formula & symmetry & theory & energy of mixing ΔE_mix (reference states: Rb3K2CuP2 and Rb3K2CuAs2, both in space group R-3m) [meV/atom] \\
\hline
Rb3K2CuAsP & R3m & r2SCAN+D4+SOC & -0.123 \\